hydroxylated monoclinic ZrO2(-111), with 4.5 bridging OH per nm², surface Zr atom (bonded to 6 O, and to N of the adsorbate; 1.3 Å below the adsorbate-free surface's top heavy atom) beside intact adsorbed SiH(NMe2)3, coverage 0.75 per nm² / PBEsol ΔSCF on r²SCAN+rVV10 geometries (remark: its lab check passed, but had no case like this; its calibration, in a metal, may not carry over; a bond of the surface opens; less sure for a transition metal in a compound) / E_B(Zr 3d5/2) (adsorbate-free surface E_vac = 0, calibrated to one experimental line) 185.95 eV